Rh(001) on top of TiO$_2$(101) (rutile type) by r2SCAN+rVV10 with HSE06 band edges -> barrier height Φ$_{Bn}$ 1.02 eV; vs measured: Rh on TiO2 (rutile): Schottky barrier for electrons = 0 eV (n-type, in hydrogen atmosphere)
NbSi$_2$ on top of InGaP$_2$(110) by r2SCAN with HSE06 band edges (remark: this method failed a lab check: a barrier's change between two contacts on one III–V crystal; this method failed a lab check: a barrier's change between two nitrides or other such compounds on Si or Ge) -> barrier height Φ$_{Bn}$ 0.850 eV, barrier height Φ$_{Bp}$ 0.884 eV